According to r²SCAN+rVV10, CaSn₄Te₅ (Immm, #71) has an rms atomic displacement of calcium per Cartesian direction at 298 K of 0.112 Å, an rms atomic displacement of tin per Cartesian direction at 298 K of 0.135 Å and an rms atomic displacement of tellurium per Cartesian direction at 298 K of 0.104 Å.

According to r²SCAN+rVV10, LaAu₃(CN)₆·3H₂O (P6₃/mcm, #193) has an rms atomic displacement of lanthanum per Cartesian direction at 298 K of 0.099 Å, an rms atomic displacement of gold per Cartesian direction at 298 K of 0.134 Å, an rms atomic displacement of carbon per Cartesian direction at 298 K of 0.137 Å, an rms atomic displacement of oxygen per Cartesian direction at 298 K of 0.210 Å, an rms atomic displacement of nitrogen per Cartesian direction at 298 K of 0.155 Å and an rms atomic displacement of hydrogen per Cartesian direction at 298 K of 0.234 Å.